DFT results

SevenNet-l3i5 (machine-learned potential) run on PdSe (space group P63/mmc) finished: energy relative to the P42/m phase = 74.23 meV per atom